We ran RPBE//rev-vdW-DF2 on CH2CH2OH adsorbed on Mo(110) precovered with 2.3 (EtCp) per nm² (1.75 nm² cell) (remark: the same calculation in rev-vdW-DF2 missed its lab check on clean surfaces) and found that its formation energy (against CH4(g), H2O(g) and H2(g)) is 3.63 eV. We ran RPBE//r2SCAN+rVV10 on the reaction (O)2Ti(OiPr)2* + H2O → (O)2Ti(OH)(OiPr)* + iPrOH (co-reactant's ligand exchange; following O-H* + Ti(OiPr)4 → O-Ti(OiPr)3* + iPrOH and then O-H* + O-Ti(OiPr)3* → (O)2Ti(OiPr)2* + iPrOH; the grafted Ti is bonded to two O of the surface) on hydroxylated anatase TiO2(001), with 4.7 terminal OH per nm² (1.28 nm² cell) (remark: r2SCAN+rVV10 missed its lab check on barriers) and found that its activation barrier (from the adsorbed state) is 0.63 eV, its transition-state energy (relative to the separated reactants) is 0.56 eV, its reverse barrier (from the adsorbed products) is 0.37 eV and its overall barrier (largest rise from any state to a later one, desorption included) is 0.63 eV. When the Y_Hf–Ti_Hf complex in m-hafnium(IV) oxide (charge 0, spin 1/2, about C1 symmetry, nucleus: Hf with 7 O at 2.01 to 2.28 Å, 2.16 Å from the atom with the most spin) is calculated with DFT-HSE06 (remark: a lower, rearranged state exists; the isotropic part lacks core polarization), the principal ¹⁷⁷Hf hyperfine value (smallest in size) is -12.0 MHz, the principal ¹⁷⁷Hf hyperfine value (middle in size) is -13.5 MHz and the principal ¹⁷⁷Hf hyperfine value (largest in size) is -14.1 MHz. When an O vacancy near the interface of amorphous Al2O3 on bixbyite In2O3(001) (4.1 Å into the amorphous Al2O3 from interface 2, at a site bonded to 3 Al, Fermi level at the VBM of bixbyite In2O3, against O2 molecules) is calculated with DFT-r2SCAN (remark: one site in one model; not checked against measurements), the formation energy (charge 0) is 6.78 eV. When a Ga atom (neighbours O at 1.85, 1.87 and 1.88 Å; H at 1.65 Å; nearest metal Zn at 2.97 Å; 1.65 Å from the defect) at an O vacancy holding two H (charge +2; as one H on metal and a hydroxyl; the missing O was bonded to 1 Ga and 3 Zn; nearest metals Ga at 1.7 Å, Zn at 2.1 Å, Zn at 2.3 Å, Zn at 2.9 Å and Ga at 3.4 Å) in a-GaZnO (Ga:Zn = 1:2) is calculated with r2SCAN ΔSCF (remark: not checked against measurements; a learned potential made the glass; without the cell's charged background, about 0.2 eV higher per unit of positive charge), the core-level Ga 2p binding-energy shift (relative to its element's mean in the defect-free film) is 0.63 eV. We ran TASK on an H interstitial near where Si3N4 meets the (1-100) face of GaN (3.4 Å into the amorphous Si3N4 from interface 2, bonded to 1 N at charge +1, bonded to 1 Si at charge -1) (remark: one site in one model; the H stays a proton, with its electrons on the stack's own atoms; not converged with the cell's size; the same calculation in HSE06 missed its lab check) and found that its effective correlation energy U (charge 0) is -2.12 eV. When an O atom (bonded to 3 In; 3.80 Å from the defect) at interstitial H (charge +1; as a hydroxyl; nearest metals Ga at 2.4 Å, In at 2.6 Å, In at 2.8 Å, In at 2.9 Å and Zn at 3.2 Å) in non-crystalline In–Ga–Zn oxide with [In]:[Ga]:[Zn] = 10:1:1 is calculated with HSE06 on r2SCAN geometries (remark: such values missed their lab check; a learned potential made the glass; includes a lasting rearrangement of the glass), the quadrupole coupling C_Q of ¹⁷O is 4.03 MHz. When the reaction O-H* + AlMe2Cl → O-AlMe2* + HCl (first ligand exchange) on (0001) surface of α-Al2O3, hydroxylated with 15.3 bridging OH per nm² (1.37 nm² cell) is calculated with r2SCAN+rVV10 (remark: the saddle may be that of another motion), the H-Cl distance at the transition state (a bond that the reaction forms) is 1.30 Å, the Al-O distance at the transition state (a bond that the reaction forms) is 1.81 Å, the O-H distance at the transition state (a bond that the reaction breaks) is 2.32 Å and the Al-Cl distance at the transition state (a bond that the reaction breaks) is 3.43 Å. When the reaction O(surface) + H2S(g) → S(surface) + H2O(g) on initially bare rutile SnO2(110), after replacing 0.8 O per nm² by S (1.29 nm² cell) is calculated with r2SCAN+rVV10 (remark: not checked against measurements; sensitive to the slab's thickness), the mean reaction energy (from zero up to this coverage) is -0.70 eV. We ran DFT-PBEsol on rock salt AlN with Be on 16.7% of the cation sites and Ti on 16.7% of the cation sites (stress-free, one quasi-random Al32Be8Ti8N48 cell) (remark: not checked against measurements) and found that its lattice constant a is 4.058 Å. When gaseous HfCl4(NH3) (name: amminetetrachlorohafnium) is calculated with G0W0@ωB97X-D3(BJ)//ωB97X-D3(BJ) (remark: not checked against measurements), the binding energy of occupied level 1 (counted from the highest, with levels of like energy grouped) is 11.3 eV, the binding energy of occupied level 2 (counted from the highest, with levels of like energy grouped) is 11.6 eV, the binding energy of occupied level 3 (counted from the highest, with levels of like energy grouped) is 11.8 eV, the binding energy of occupied level 4 (counted from the highest, with levels of like energy grouped) is 12.3 eV, the binding energy of occupied level 5 (counted from the highest, with levels of like energy grouped) is 12.5 eV and the binding energy of occupied level 6 (counted from the highest, with levels of like energy grouped) is 12.7 eV. When the band of the O-H stretch of hydrogen-bonded OH bonded to Ga and In (the lower in wavenumber of 2 such; one mode per cell) at the reacting site before the step O-H* + O-SiH2(NEt2)* → (O)2SiH2* + HNEt2 (earlier: SiH2(NEt2)2 binds at O-H and loses NEt2 as HNEt2) on amorphous InGaZnO4 with 6.9 OH/nm² (1.2 nm² cell) is calculated with rev-vdW-DF2 (remark: not checked against measurements; one small patch, and a learned potential made the glass), the infrared intensity (per cell, field normal to the surface) is 240 km/mol. When an extra Ru atom in amorphous GeSe (charge 0, mean over cells) is calculated with PBEsol on r2SCAN geometries (remark: not checked against measurements; a learned potential made the glass; a saddle is unconfirmed), the barrier to migrate 10 Å from its lowest site is 2.43 eV. When an N atom (bonded to C and W) of intact adsorbed W(NtBu)2(NMe2)2 on adsorbate-free Cu(111) (coverage 0.67 per nm²) is calculated with PBEsol ΔSCF on r2SCAN+rVV10 geometries (remark: its lab check passed, but had no case like this; a charge-transfer final state, so the main line may lie higher), the core-level N 1s binding energy (from the Fermi level, calibrated to one measured line) is 397.51 eV. When the Y_Zr–Y_Zr complex in zircon-type ZrSiO4 (in its lowest form at each charge) is calculated with DFT-HSE06 (remark: the pair may not be bound; not checked against measurements), the lowest principal value of the elastic dipole (positive if it expands the crystal) (charge -2, Fermi level at the valence band top) is 24.1 eV, the middle principal value of the elastic dipole (positive if it expands the crystal) (charge -2, Fermi level at the valence band top) is 24.2 eV and the highest principal value of the elastic dipole (positive if it expands the crystal) (charge -2, Fermi level at the valence band top) is 27.8 eV. When the reaction ZnEt2 → ZnEt* + Et* (dissociative adsorption) on tungsten (110) surface with half a monolayer of oxygen adsorbed in three-fold hollows in a (2×1) pattern (1.13 nm² cell) is calculated with RPBE//r2SCAN+rVV10 (remark: not checked against measurements), the adsorption energy before reaction (negative if bound) is 0.50 eV and the reaction energy (from the separated reactants to the product) is -0.38 eV.